Computed values

Ge1 O3 Tl2 in Pnma, #62 by r2SCAN → G 13 GPa, Young modulus 32 GPa
C1 Si3 Ti3 W2 in P63/mcm, #193 by r2SCAN → G 136 GPa, Young modulus 337 GPa
ordered K0.875Li0.125Si in Pa-3, #205 by r2SCAN → G 10 GPa, Young modulus 26 GPa
InIrO4 in P21/c by r2SCAN → G 85 GPa, Young modulus 224 GPa
Al1 K1 Ni2 O6 in Cmcm, #63 by r2SCAN+U → G 40 GPa, Young modulus 102 GPa
N3 Na1 Ta2 in P63/mmc, #194 by r2SCAN → G 107 GPa, Young modulus 263 GPa
Mo1 O48 Sn15 Ta1 Zr7 in P1, #1 by r2SCAN → G 99 GPa, Young modulus 255 GPa
YOCl in Pmmn by r2SCAN → G 17 GPa, Young modulus 41 GPa